{"compound": "amorphous SiO₂ with a methylated surface, used as a model of SiOCH, having 2.8 Si-CH₃ and 1.4 OH per square nanometer", "system": "reaction O-H* + Ru(EtCp)2 → O-Ru(EtCp)* + EtCpH (Ru(EtCp)2 = bis(ethylcyclopentadienyl)ruthenium) at a full inhibitor layer of bis(dimethylamino)dimethylsilane (bound by SiMe2(NMe2)2 + H* → SiC4H12N* + C2H7N; 0.7 per nm²), lateral cell area 1.45 nm², under 10 Pa of gas", "method": "transition-state theory on r²SCAN+rVV10", "remark": "not checked against measurements; one patch of a glass that a learned potential made; the slab may have a lower form; with estimated vibrations", "kB T² d ln k_des/dT for the gaseous product at 250 °C [eV]": 1.34, "log10 of the prefactor of desorption of the gaseous product in s⁻¹ at 250 °C": 19.2, "log10 k_des (k_des in s⁻¹) for the gaseous product at 250 °C": 6.3}